Within HSEsol, the neutral point defect V$_\text{Cu}$ in Zr$_4$NiCu (P4/mcc) (24-atom host supercell) is found to have a DOS within ~0.4 eV of E$_F$ of 0.867 states/eV per atom.
Within OFR2, a neutral Sb vacancy (next to 3 Cu) in Ba2PtCuSb2 (P-6m2) (24-atom cell) is found to have a DOS within ~0.4 eV of E$_F$ of 0.330 states/eV per atom.
Sr$_3$Pd$_2$As$_3$ (P2$_1$/m) was studied in PBEsol, where its DOS within ~0.4 eV of E$_F$ equals 0.367 states/eV per atom.
The point defect Se$_\text{P}$ in BaMnP (P4/nmm) (substituted fraction x = 1/8) was studied in HISS, where its DOS within ~0.4 eV of E$_F$ equals 0.289 states/eV per atom, its electron spin polarization in an energy window around E$_F$ equals -28.83 %, its net spin magnetisation per cell equals 33.06 μB and its largest single-site spin moment (m$_{max}$) equals 4.394 μB.
Al$_6$N$_3$P$_2$As (Pm) was studied in PBEsol, where its DOS within ~0.4 eV of E$_F$ equals 0.052 states/eV per atom.
The neutral point defect V$_\text{Sr}$ (site 1 of 2) in Sr$_2$RuGa (R3m) (28-atom host supercell) was studied in PBEsol, where its DOS within ~0.4 eV of E$_F$ equals 0.669 states/eV per atom.
Within LDA, Mn substituting for Co (site 7 of 7) in Fe5Co7 (P3m1) (14.3% Mn) (remark: doubtful) is found to have a DOS within ~0.4 eV of E$_F$ of 1.550 states/eV per atom, an electron spin polarization in an energy window around E$_F$ of -18.30 %, a net spin magnetisation per cell of 17.69 μB and a largest single-site spin moment (m$_{max}$) of 2.286 μB.
YIrSi3 (I4mm) was studied in HSE06, where its DOS within ~0.4 eV of E$_F$ equals 0.225 states/eV per atom.
Within r2SCAN, the point defect Cd$_\text{Cu}$ in A-site-ordered perovskite NaCu$_3$V$_4$O$_{12}$ (substituted fraction x = 1/6) (remark: doubtful: the cells may differ in a second way, such as a distortion that only some of them made, so their differences needn't come from the stated change) is found to have a DOS within ~0.4 eV of E$_F$ of 0.311 states/eV per atom.
Within r2SCAN, the point defect Al$_\text{Ge}$ in Mg$_2$Cu$_3$Ge (R-3m) (substituted fraction x = 1/4) is found to have a DOS within ~0.4 eV of E$_F$ of 0.242 states/eV per atom.
Within PBEsol, TiCu$_4$ZnAl$_2$ (P4/mmm) is found to have a DOS within ~0.4 eV of E$_F$ of 0.393 states/eV per atom.
Within r2SCAN+rVV10, Ni substituting for As in Sr5BiAs2 (Fmmm) (1 in 8) is found to have a DOS within ~0.4 eV of E$_F$ of 0.153 states/eV per atom, an electron spin polarization in an energy window around E$_F$ of -5.05 %, a net spin magnetisation per cell of 3 μB and a largest single-site spin moment (m$_{max}$) of 0.159 μB.
V$_7$Ni (I4/mmm) was studied in r2SCAN, where its DOS within ~0.4 eV of E$_F$ equals 1.080 states/eV per atom.
The point defect Bi$_\text{Si}$ (site 7 of 7) in Sn$_8$Si$_7$C (P1) (substituted fraction x = 1/14) was studied in AM05, where its DOS within ~0.4 eV of E$_F$ equals 0.208 states/eV per atom.
Within PBEsol, Nb$_4$MnRuIr$_6$ (C2/m) (remark: doubtful: it relaxed to a cell whose proportions differ from the given one's by over 8%) is found to have a DOS within ~0.4 eV of E$_F$ of 0.611 states/eV per atom, an electron spin polarization in an energy window around E$_F$ of -10.77 %, a highest phonon frequency at q = 0 for the cell used in the calculation of 245.0 cm^-1, a largest single-site spin moment (m$_{max}$) of 1.413 μB and a mixing energy relative to Nb$_2$RuIr$_3$ and Nb$_2$MnIr$_3$ in the Cmmm structure of 1.559 meV per atom.
Hf$_4$ZnGeC$_2$ (P-6m2) was studied in HSE12s, where its DOS within ~0.4 eV of E$_F$ equals 0.311 states/eV per atom.
Within HSE03, the neutral point defect Bi$_\text{Rh}$ in RhPt$_2$Bi$_4$ (C2/m) (28-atom host supercell) is found to have a DOS within ~0.4 eV of E$_F$ of 0.431 states/eV per atom.
The neutral point defect V$_\text{Ti}$ (site 2 of 2) in NbTi$_3$O$_8$ (Immm) (36-atom host supercell) was studied in PBEsol, where its DOS within ~0.4 eV of E$_F$ equals 0.270 states/eV per atom.
The neutral point defect Si$_\text{Cu}$ (site 4 of 4) in Cu$_6$InSi (Pmm2) (32-atom host supercell) was studied in r2SCAN, where its DOS within ~0.4 eV of E$_F$ equals 0.251 states/eV per atom.
Within HSE06, TaNi$_2$Ge$_3$ (P4/mmm) is found to have a DOS within ~0.4 eV of E$_F$ of 0.462 states/eV per atom.
The neutral point defect V$_\text{W}$ (site 3 of 3) in W$_3$Si$_5$C$_8$ (Cm) (32-atom host supercell) was studied in vdW-DF, where its DOS within ~0.4 eV of E$_F$ equals 0.181 states/eV per atom.
Y$_3$Pt$_2$Ni (P2$_1$/m) was studied in PBEsol, where its DOS within ~0.4 eV of E$_F$ equals 0.643 states/eV per atom, its shear modulus (VRH average) equals 31.41 GPa, its isotropic Young's modulus in the Voigt–Reuss–Hill (VRH) scheme equals 85.40 GPa, its Poisson's ratio from the Hill-averaged bulk and shear moduli equals 0.360, its polycrystalline longitudinal sound velocity equals 3.885 km/s and its polycrystalline shear wave velocity equals 1.819 km/s.
The point defect Cd$_\text{Ti}$ in epsilon-Ti$_2$N (P4$_2$/mnm) (substituted fraction x = 1/16) was studied in PBEsol, where its DOS within ~0.4 eV of E$_F$ equals 0.565 states/eV per atom.
The point defect I$_\text{Te}$ in Cu$_2$CdSnSe$_2$Te$_2$ (Fmm2) (substituted fraction x = 1/8) was studied in rev-vdW-DF2 (remark: doubtful: the average over energy may be far from the value at the Fermi level itself, and can even change the other way), where its DOS within ~0.4 eV of E$_F$ equals 0.188 states/eV per atom.